Calculated properties

rev-vdW-DF2 gives substitutional As at the Zr site 1.1 Å below the Si-terminated ZrSi2(021) surface (lattice constants c < a < b, As shifts off the site in the relaxed structure) (remark: metastable, as a structure with a displaced host atom lies lower) a vertical offset of As above the highest atoms of the clean substrate of -0.89 Å, an As displacement from the ideal lattice site of 0.81 Å, a minimum As–Si interatomic distance of 2.38 Å, a Bader charge on As of -0.41 e and a greatest distance moved by a host atom of 0.40 Å.